DFT results

* Σ19 (331)[1-10] symmetric tilt grain boundary in L12 Al3Sc: r2SCAN meta-GGA (remark: not checked against measurements) work of separation 1.96 J/m²
* Σ21 (4-21)[11-2] symmetric tilt grain boundary in bcc Ta: r2SCAN meta-GGA (remark: not checked against measurements) work of separation 4.24 J/m²
* Σ97 (940)[001] symmetric tilt grain boundary in fcc Al: DFT (PBEsol) (remark: not checked against measurements) work of separation 1.80 J/m²
* CsCl-type IrAl(110) / 7.9 O atoms nm⁻² / CsCl-type IrAl(110), stacking from bottom to top, close-packed rows parallel: r2SCAN meta-GGA (remark: this method missed its lab check; an idealized interface; it has moments that may be an artifact; a lower structure may exist) work of separation (at the weakest cut) 2.81 J/m²